Li$_{2}$V$_{7}$Si$_{4}$S$_{16}$ (space group P1) was studied in r²SCAN+rVV10 (remark: the magnetic order is undecided), where its largest atomic moment equals 2.36 μB, its magnetisation equals 0.07 T and its lead of parallel spins over the best other order equals -35 meV per magnetic atom.